First-principles data

According to DFT (LDA), rhombohedral MgY4ScFe2 intermetallic (#166) has a net moment of 0.24 μB per atom.